Computed values

rev-vdW-DF2 gives c-CCHCHCHCH/Ru(101̄5) an adsorbate net charge from Bader charge analysis of -0.68 e, a ΔΦ upon adsorption (1 adsorbate per 1.35 nm²) of -0.35 eV and a highest harmonic vibrational frequency of the adsorbate of 3061 cm-1.
DD-PBE0 on HSE06 geometries gives Pt on Si's site in diamond cubic Si (space group Fd-3m) (charge -1, spin 1/2, about C1 symmetry, nucleus: Pt with 4 Si at 2.31 to 2.34 Å, part of the defect and with the most spin) (remark: not the lowest state that a search found; the ground state is unsure) a local spin population from Voronoi analysis of 0.212 electrons.
DD-r2SCAN predicts that the point defect Irᵢ in beta-Si₃N₄ (M_tot = 1 μ_B at q = +2, M_tot = 2 μ_B at q = +1) (remark: the carrier changes its orbital on the way; such barriers missed their lab check, and real ones can be far lower) has a ΔEb for h⁺ capture (Marcus), initial charge state +1 of 0.11 eV.
DD-PBE0 on HSE06 geometries predicts that the point defect Feᵢ in sapphire (Al₂O₃) (charge +3, spin 1/2, about Ci symmetry, nucleus: Al with 6 O at 1.80 to 1.97 Å and 1 Fe at 2.27 Å, 2.27 Å from the atom with the most spin, mean of 2 alike) (remark: the isotropic part lacks core polarization) has a ²⁷Al isotropic hyperfine coupling constant of -2.77 MHz and a ²⁷Al dipolar hyperfine coupling b (A∥ = a_iso + 2b) of 1.45 MHz.
r²SCAN gives Th at the Ir/TiN coincidence phase boundary with (111) planes facing each other and N-terminated TiN (A = 1.02 nm² per solute, coincidence lattice of 16:13 surface meshes, azimuthal rotation 13.9°, TiN strained by 0.8% and 0.8%) (remark: not checked against measurements; an idealized interface, with no sites tried inside the TiN) a ΔE_seg for the most stable segregation site, bulk Ir substitutional reference (negative = attractive) of -5.36 eV.
harmonic transition-state theory on RPBE//rev-vdW-DF2 predicts that O–O bond cleavage (O₂* → 2 O*) on Rh(111) at a Cp precoverage of 1.9 per nm² (supercell area of 1.57 nm²) (remark: any barrier to entering the layer is left out) has a log10 of the reactive uptake coefficient at 300 °C, excluding site blocking by the layer of 0.0.
CCSD(T)//ωB97X-D3(BJ) predicts that gaseous CCl3O (name: trichloromethoxy radical) has an adiabatic electron affinity of 4.85 eV.
optB88-vdW//rev-vdW-DF2 gives the reaction MoNI2* → MoNI* + I* on Mo/N-terminated β-Mo2N(001) (remark: this method puts whole depositions too far uphill) a reaction energy E_rxn, non-interacting separate adsorbates of -0.53 eV.
r2SCAN + Landauer transport gives Mn at the Σ3 (111)[11̄0] symmetric tilt grain boundary in bcc Mo (substitutional solute on the Mo site, 1.45 atoms nm⁻²) (remark: this method missed its lab check on pure metals' clean boundaries; what a magnetic solute adds depends strongly on the functional; the functionals differ on the solute's moment; may not be converged) an additional specific resistance due to the solute of 0.009 fΩ m², a RA product of 0.795 fΩ m², a mean probability of electron backscattering at the interface of 49.0 % and a Landauer G/A of 0.6167 ×10¹⁵ S/m².
scalar-relativistic r2SCAN predicts that an isolated neutral Sr–Hg atom pair (lowest electronic state found, interaction energy divided by the bare nuclear Coulomb repulsion) (remark: not checked against measurements) has a Coulomb screening function at an internuclear distance of 2.4 Å of 0.000108, a Coulomb screening function at an internuclear distance of 2.6 Å of 6.38e-05, a Coulomb screening function at an internuclear distance of 2.8 Å of 3.03e-05, a Coulomb screening function at an internuclear distance of 3 Å of 1.02e-05, a Coulomb screening function at an internuclear distance of 3.25 Å of -3.27e-06 and a Coulomb screening function at an internuclear distance of 3.5 Å of -9.04e-06.
transition-state theory on r2SCAN+rVV10 gives the etch step CHF3(g) → CHF2 (on 2 Co) + F (on 3 Co) (CHF3 breaking its C-F bond) on clean Co(0001) slab (0.84 nm² supercell) (remark: not checked against measurements) a base-10 logarithm of the forward rate per unoccupied site in s⁻¹, from the gas at 1 Torr, 25 °C of -15.4, a base-10 logarithm of the forward rate per unoccupied site in s⁻¹, from the gas at 1 Torr, 250 °C of -7.3, a base-10 logarithm of the forward rate per unoccupied site in s⁻¹, from the gas at 1 Torr, 600 °C of -2.8, a log10 of the surface reaction rate constant in s⁻¹ at 25 °C, from the adsorbed state of -8.9, a log10 of the surface reaction rate constant in s⁻¹ at 250 °C, from the adsorbed state of 0.4 and a log10 of the surface reaction rate constant in s⁻¹ at 600 °C, from the adsorbed state of 5.5.
r2SCAN+rVV10 gives a surface O atom (bonded to Si, and to Al of the adsorbate; accepting an H bond from O; 0.2 Å below the adsorbate-free surface's top heavy atom) beside the adsorbed product of the step O-AlMe2* + O3 → O-AlMe(CH2-OOOH)* (earlier: AlMe3 monomer binds at O-H and loses Me as CH4) on α-cristobalite SiO₂(101) with 4.9 Q³ silanols/nm² (θ = 0.61 nm⁻²) (remark: the product may have lower forms) an oxygen–silicon bond length of 1.60 angstrom, an O–Al(ads) bond length of 1.76 angstrom and a H-to-acceptor distance in the hydrogen bond received from oxygen of 2.18 angstrom.
DD-PBE0 on r2SCAN+rVV10 geometries gives perovskite SrTiO3 with 1 Zr for Ti in 4 formula units ((001) film at -3% biaxial strain, space group P4) (remark: not checked against measurements; for one orientation of the dopants) a calculated energy gap of 3.8 eV.
a collision-limit estimate on r2SCAN-D4//PBE0-D3(BJ) with Lindemann falloff gives the gas-phase reaction Ti(C6H6)2 → Ti(C6H6) + C6H6 (remark: not checked against measurements; a ground state's spin is unsure; the products need a change of spin) a common logarithm of an upper bound to k in s⁻¹ at 300 °C, N₂ bath gas at 100 Pa of -8.2.
transition-state theory on optB88-vdW//r2SCAN+rVV10 predicts that the reaction MoCp2H2 → MoH(C5H5)2* + H* (MoCp2H2 = bis(cyclopentadienyl)dihydridomolybdenum) at a full inhibitor layer of aniline (bound by aniline → C6H6N* + ½ H2; 2.0 per nm²) on W(110) (clean surface) (1.48 nm² supercell, gas pressure 10 Pa) (remark: not checked against measurements; a spectator ligand has slipped on or left its metal; from a constrained structure, not a true saddle; with estimated vibrations) has a lg(k/s⁻¹) for the reaction starting from the adsorbed state, 250 °C of -0.5.
r²SCAN gives a freestanding 1.09 nm thick membrane with (112) surface orientation, made of NbP (space group I4₁md) (Nb-terminated upper face, dissimilar lower face, 10 atomic layers, I ∥ [111̄] at 300 K) (remark: not checked against measurements; magnetic here, unlike the bulk, perhaps spuriously; functionals differ widely on its moments) a width-normalised ballistic conductance for a chemical potential shift of -0.2 eV of 1.83 G₀/nm, a width-normalised ballistic conductance for a chemical potential shift of -0.1 eV of 2.22 G₀/nm, a width-normalised ballistic conductance for a chemical potential shift of +0.1 eV of 2.69 G₀/nm and a width-normalised ballistic conductance for a chemical potential shift of +0.2 eV of 2.58 G₀/nm.
transition-state theory on HSE06-D3(BJ)//r2SCAN+rVV10 predicts that the reaction SiH2* → SiH* + H* (decomposition of an adsorbed fragment; the group's H moves to a surface Si atom that is two bonds from its site) bridging the two atoms of one dimer (Si and Si) on otherwise clean Si(001)-(2×1) with one subsurface Ge atom directly below the reaction site (2.36 nm² supercell) (remark: r2SCAN+rVV10 missed its lab check on barriers; the path was followed in a higher electronic state) has a common logarithm of the reaction rate constant over the barrier (s⁻¹) at T = 400 °C of 4.7, a common logarithm of the reaction rate constant over the barrier (s⁻¹) at T = 600 °C of 6.6, a common logarithm of the reaction rate constant over the barrier (s⁻¹) at T = 800 °C of 7.8 and a common logarithm of the reaction rate constant over the barrier (s⁻¹) at T = 1000 °C of 8.6.
ωB97M-V//PBE0-D3(BJ) predicts that the gas-phase reaction PI3 + H2O → PI2(OH) + HI (remark: not checked against measurements) has an enthalpy of reaction at 298 K of -5.9 kJ/mol, a ΔGr at 298 K and 1 bar of -7 kJ/mol, a ΔGr at 500 K and 1 bar of -9 kJ/mol and a ΔGr at 700 K and 1 bar of -12 kJ/mol.
HSE06 + transition-state theory with r2SCAN prefactors predicts that amorphous gallium zinc oxide (Ga:Zn = 1:5 in atomic ratio) with interstitial hydrogen (150-atom supercell, sample 5) (remark: a learned potential made the glass; the activation energy is too high, to judge by measurements) has an Ea(D) of the defect (q = +1, 100–400 °C) of 1.35 eV and a log₁₀(D₀ / cm² s⁻¹) for charge state +1, 100–400 °C of 0.0.
r2SCAN-D4//ωB97X-D3(BJ) predicts that gaseous RuS2 (name: ruthenium disulfide) (remark: the singlet is spin-contaminated, so the true gap is probably about twice this; a ground state's spin is unsure) has a ΔE_elec(singlet − triplet) of 0.15 eV.
r2SCAN+rVV10 predicts that the reaction C5H5* + H* → CpH (ligand's removal by adsorbed hydrogen; following CpH → C5H5* + H*) on clean (111) surface of Ir (1.02 nm² supercell) has a net charge of the reacting H atom from Bader analysis of the transition state of 0.05 e.
r2SCAN+rVV10 gives polar orthorhombic ZrO₂ (space group 29) with cation-site La at 6.25% and compensating O vacancies on 1.56% of the O sublattice ((001)-oriented film at 0% biaxial strain, single Zr₃₀La₂O₆₃ special quasirandom structure) a mass density ρ of 6.038 g/cm³ and an effective polar optical phonon frequency of 292 cm-1.
r2SCAN+rVV10 predicts that Gd-doped wurtzite GaN with Gd on 16.7% of cation sites ((0001) monodomain film, in-plane biaxial strain +3%, a single quasi-random Ga₄₀Gd₈N₄₈ configuration) (remark: this method missed its lab check) has a d33,f (clamped film, out-of-plane) of 6.72 pm/V.
r²SCAN gives an O atom (bonded to 3 In and 1 Zn; 2.46 Å from the defect) at an O vacancy holding one H (charge -1; as H on metal; the missing O was bonded to 2 In and 1 Zn; nearest metals In at 2.0 Å, In at 2.1 Å, Zn at 2.4 Å, Ga at 2.8 Å and Ga at 2.9 Å) in amorphous InGaZnO4 (remark: such values missed their lab check; a learned potential made the glass; metals trap two of the electrons, and in HSE06 such forms are almost never as stable as charge +1) a C_Q (e²qQ/h) of ¹⁷O of -2.71 MHz and a quadrupolar asymmetry of 0.72.